DFT results

## wurtzite aluminum phosphide in P63mc, (11-20) in-plane biaxial strain of -1.2%
WC results
electron effective mass: 0.32 m_0

## BaB2S4 in Cc, +1.2% biaxial strain in the (100) plane
PBEsol+D3 results
remark: doubtful: the k-points may have missed a band edge, or a crossing of bands
electron effective mass: 1.24 m_0

## tetragonal zirconia, shear strain of +1.12% between the [110] and [001] directions
DFT (PBE) results
electron effective mass: 0.81 m_0

## AlB4P5 in Fmm2
PBE+D3(BJ) results
remark: doubtful: the gap is so narrow that the bands may be inverted
electron effective mass: 0.46 m_0

## Zn3CdF8 in Pm-3m
DFT (PBEsol) results
electron effective mass: 0.37 m_0

## CrNaSe2 in R-3m, ε = +1.5% along [1-100], all other strain components zero
DFT (LDA) results
remark: doubtful
electron effective mass: 0.34 m_0

## YLaH6O6 in P-6, (0001) in-plane biaxial strain of +1.2%
DFT (PBEsol) results
electron effective mass: 0.55 m_0

## GaScBN3 in P-3m1
DFT (PBE) results
electron effective mass: 0.99 m_0

## ordered AlP0.4As0.6 in R3m, (0001) in-plane biaxial strain of -0.5%
DFT (PBE) results
electron effective mass: 0.33 m_0

## ordered GaSe0.5S0.5 in P-6m2, under biaxial strain of -3.6% in the (0001) plane, other dimensions fixed
r²SCAN+rVV10 results
electron effective mass: 0.43 m_0

## ZrAl2PbO6 in R32
PW91 results
electron effective mass: 2.06 m_0

## Au2O3 in Fdd2, +2.4% uniaxial strain along [001]
DFT (PBEsol) results
electron effective mass: 0.95 m_0

## Sb2O2ClBr, 2D form
DFT (PBEsol) results
electron effective mass: 0.26 m_0

## ordered W0.75Mo0.25O3 in I4mm, (001) in-plane biaxial strain of +1.2%
PW91 results
remark: doubtful: the gap is so narrow that the bands may be inverted
electron effective mass: 0.22 m_0

## Na3V6N11 in P4bm, -2% uniaxial strain along [100]
DFT (r2SCAN) results
electron effective mass: 1.73 m_0

## 4H-silicon, (11-20) in-plane biaxial strain of +2%
rSCAN results
electron effective mass: 0.31 m_0
experiment: unstrained Si (phase not stated): electron mass 0.19 m_e (lowest value of the anisotropic mass)

## PbGeC2 in P-4m2
DFT (r2SCAN) results
electron effective mass: 0.07 m_0

## Zr2HfS6 in P-3m1, shear strain of +2.25% between the [1-100] and [11-20] directions
r²SCAN+D3(BJ) results
remark: doubtful
electron effective mass: 0.64 m_0

## HfSc2BaO6 in R32
DFT (PBE) results
electron effective mass: 0.50 m_0

## Nb2TaK3O9 in Cm, (001) in-plane biaxial strain of +2%
DFT (PBEsol) results
electron effective mass: 0.50 m_0

## ScCu2InO4 in C2/m, +2% biaxial strain in the (010) plane
PBEsol+U results
electron effective mass: 0.44 m_0

## PdBrCl in Cc, -2% axial strain in the [100] direction
rev-vdW-DF2 results
electron effective mass: 0.64 m_0

## ordered GaP0.8As0.2 in I-4m2
LAK results
electron effective mass: 0.25 m_0

## InGaS2 in P63mc
PBE+D3 results
electron effective mass: 0.16 m_0

## GaAlO3 in R-3, (0001) in-plane biaxial strain of -3%
DFT (PBEsol) results
electron effective mass: 0.34 m_0

## LiHTaNbO6 in R3
mBJ results
electron effective mass: 1.96 m_0

## silica in Cc
DFT (PBEsol) results
electron effective mass: 0.55 m_0
experiment: SiO2 (amorphous): electron mass 0.5 m_e (film, tunnelling effective mass, thermally grown thin oxide, Fowler-Nordheim tunnelling)

## pyrite-type ruthenium disulfide, at a pressure of 6 GPa
DFT (PBEsol) results
electron effective mass: 0.33 m_0

## rhombohedral perovskite AlBiO3, (0001) in-plane biaxial strain of -2%
DFT (PBEsol) results
electron effective mass: 0.38 m_0

## Ge8SSe3Te4 in Pm, ε = +2.4% along [010], all other strain components zero
rev-vdW-DF2 results
electron effective mass: 0.30 m_0

## Hg2PbS2Se in P3m1
DFT (PBEsol) results
remark: doubtful: the gap is so narrow that the bands may be inverted
electron effective mass: 0.08 m_0

## ordered AgCl0.25I0.75 in P3m1
DFT (LDA) results
electron effective mass: 0.20 m_0